Crystal  Symmetry  Functional  Result
RbKSiTe₂Se  C2/m, monoclinic  r²SCAN+rVV10  K quadrupolar coupling constant C_Q (absolute value) 1.12 MHz; max. NQR freq. (K) 0.614 MHz; zz component of the Si electric-field-gradient tensor in its principal axis system -2.94 ×10²¹ V/m²; Si-site field-gradient asymmetry parameter 0.66; zz component of the Se electric-field-gradient tensor in its principal axis system 30.3 ×10²¹ V/m²; Se-site field-gradient asymmetry parameter 0.15
CaAgUSe₄  Imma, orthorhombic  r²SCAN+rVV10  ⟨V_Bader⟩(Ag) 24.6 Å³; ⟨V_Bader⟩(Ca) 13.7 Å³; ⟨V_Bader⟩(U) 19.9 Å³; ⟨V_Bader⟩(Se) 35.0 Å³
Ti2CoRhAs2  Pm  r²SCAN  elastic constant C11 279 GPa; elastic constant C12 123 GPa; elastic constant C13 115 GPa; elastic constant C22 275 GPa; elastic constant C23 115 GPa; elastic constant C33 290 GPa
Na₂PrDyO₄  I4̄m2, tetragonal  r²SCAN shifted to the HSE06 gap  long-wavelength limit of the optical refractive index n_∞ 1.85; ε_inf 3.43; n(589 nm) 1.88; long-wavelength Δn 0.028; birefringence (λ = 589 nm) 0.030; Abbe coefficient 37